With PBEsol+DMFT, we obtain for a thin (001)-oriented layer of Ge1 Mn4 S8 (about 14 Å thick, orientation given in the ordered crystal's axes, with selenium in place of the outermost sulfur) a maximum PM-phase persistent d-shell moment of 1.896 μ_B and a largest instantaneous d-electron local moment of 2.591 μ_B.
Calculations on the orthorhombic Br2 In1 (001) surface (Pnna, orthorhombic) (10.3-Å-thick slab) with GGA-PBEsol yield an ionization energy of 6.3 eV.
Calculations on the tetragonal Ti3 W2 Zn1 (110) surface (P4/mmm, tetragonal) (9.0-Å-thick slab) with HSEsol yield a calculated energy gap of 0.0 eV.
Calculations on a thin (001)-oriented layer of Ca1 F6 Ti1 (t ≈ 8 Å, outermost F atoms replaced with Br) with HSE yield a conduction band minimum below the vacuum level of 4.4 eV.
With MACE-MPA-0+D3(BJ) (machine-learned potential), we obtain for monoclinic Al2 As7 Ga5 In1 Sb1 (Pm, monoclinic) a bulk elastic modulus of 68 GPa.
Calculations on tetragonal Al1 In1 Mg6 (P4/mmm, tetragonal) with r²SCAN+rVV10 yield a N(E) within ~0.4 eV of EF of 0.394 states/eV per atom.
With r²SCAN, we obtain for Sb substituting for P in WPO5 (C2/c) (1 in 4) an average bond length at the dopant site (4 nearest neighbors) of 2.089 Å and a volumetric strain based on volume per atom of -2.091 %.
With DSH, we obtain for rhombohedral Cd1 Hf1 O3 (R-3, rhombohedral) a strong-absorption onset (α = 10 μm⁻¹) of 6.174 eV, a R(589 nm) of 9.971 %, a refractive index at 589 nm of 1.923, a k at 589 nm of 0.000, a refractive index at 193 nm of 2.368 and a k at 193 nm of 0.199.
With LDA, we obtain for a neutral carbon interstitial defect in cubic Ca1 Cu7 O12 (Im-3, cubic) (40 atoms per supercell, pure elements as reference) (remark: doubtful: it includes the strain energy of another functional's geometry) a formation enthalpy of -1.2 eV.
Calculations on iron replacing aluminum (site 4 of 4) in trigonal Al4 In2 N3 P3 (P3m1, trigonal) (1 out of 12) with r²SCAN+rVV10 (remark: doubtful: it includes the strain energy of another functional's geometry) yield a substitutional energy of 1.9 eV.
With PET-OMat-S (machine-learned potential), we obtain for platinum replacing gold (next to 10 Au and 2 Ni) in cubic Au7 Ni1 (Fm-3m, cubic) (1 out of 28) a substitutional energy of 0.0 eV.
Calculations on TaCo5 (Cmmm) with GGA-PBEsol yield a calculated energy gap of 0.0 eV.